We ran r2SCAN on HSE06 geometries on Al on La's site next to a vacancy of O in hexagonal La2O3 (space group P-3m1) (charge -2, spin 1, on the O site with 4 La at a mean 2.39 Å, about C1 symmetry, nucleus: La with 7 O at 2.32 to 2.78 Å, 3.84 Å from the atom with the most spin) (remark: hardly checked against measurements for such a metal; the ground state is unsure; probably depends on the cell's size; the orbital term is left out, and may be large; the isotropic part lacks core polarization) and found that its A_iso(¹³⁹La) is 17.3 MHz and its anisotropic HF constant b of ¹³⁹La (defined by A∥ = a + 2b) is -0.33 MHz.